1. In monomer on Au(111): transition-state theory on PBEsol with r2SCAN+rVV10's prefactor (remark: the same calculation in r2SCAN+rVV10 missed its lab check on barriers; the prefactor is assumed, and may be tenfold off) per-path rate constant for adatom exchange with a surface atom at 25 °C 0.035 s⁻¹, per-path rate constant for adatom exchange with a surface atom at 100 °C 18 s⁻¹, per-path rate constant for adatom exchange with a surface atom at 250 °C 22000 s⁻¹, per-path rate constant for adatom exchange with a surface atom at 400 °C 1.1e+06 s⁻¹
2. isolated Ta adatom on Al(111) under 1.5% biaxial tensile strain: transition-state theory on RPBE with r2SCAN+rVV10's prefactor (remark: not checked against measurements; the adatom is metastable, as it's lower once it enters or rearranges the surface; the prefactor is assumed, and may be tenfold off) per-path rate constant for adatom exchange with a surface atom at 25 °C 5.2e+10 s⁻¹
3. Ta monomer on Mg(0001): transition-state theory on RPBE with r2SCAN+rVV10's prefactor (remark: the same calculation in r2SCAN+rVV10 missed its lab check on barriers; the prefactor is assumed, and may be tenfold off) per-path rate constant for adatom exchange with a surface atom at 25 °C 5000 s⁻¹, per-path rate constant for adatom exchange with a surface atom at 100 °C 250000 s⁻¹, per-path rate constant for adatom exchange with a surface atom at 250 °C 2.1e+07 s⁻¹, per-path rate constant for adatom exchange with a surface atom at 400 °C 2.4e+08 s⁻¹
4. isolated Mn adatom on Cu(100) under 1.5% biaxial tensile strain: transition-state theory on RPBE with r2SCAN+rVV10's prefactor (remark: not checked against measurements; the prefactor is assumed, and may be tenfold off) per-path rate constant for adatom exchange with a surface atom at 25 °C 440 s⁻¹, per-path rate constant for adatom exchange with a surface atom at 100 °C 43000 s⁻¹, per-path rate constant for adatom exchange with a surface atom at 250 °C 7.9e+06 s⁻¹, per-path rate constant for adatom exchange with a surface atom at 400 °C 1.4e+08 s⁻¹
5. Nb monomer on Rh(100): transition-state theory on RPBE with r2SCAN+rVV10's prefactor (remark: the same calculation in r2SCAN+rVV10 missed its lab check on barriers; the adatom is metastable, as it's lower once it enters or rearranges the surface; the prefactor is assumed, and may be tenfold off) per-path rate constant for adatom exchange with a surface atom at 25 °C 1e-05 s⁻¹, per-path rate constant for adatom exchange with a surface atom at 100 °C 0.031 s⁻¹, per-path rate constant for adatom exchange with a surface atom at 250 °C 290 s⁻¹, per-path rate constant for adatom exchange with a surface atom at 400 °C 47000 s⁻¹